LaPt₃P (P4mm, tetragonal) was studied in vdW-DF2, where its ΔEf equals -0.97 eV per atom.
TaNb₃BC₃ (Cm, monoclinic) was studied in DFT-HSE06, where its ΔEf equals -0.26 eV per atom.
ordered Cs₀.₅Rb₀.₅CdBi (P4mm, tetragonal) was studied in optB88-vdW (remark: doubtful: it includes the strain energy of another functional's geometry), where its ΔEf equals -0.38 eV per atom.
Within DFT-r2SCAN, SrHfIrAl (F4̄3m, cubic) is found to have a ΔEf of -0.20 eV per atom.